MACE-MPA-0 (machine-learned potential) run on Ti3SnO8 (space group #156) (remark: doubtful: the cell and its end members may not have kept one structure) finished: energy of mixing from TiO2 and SnO2 in the P63/mmc structure = -22.36 meV/atom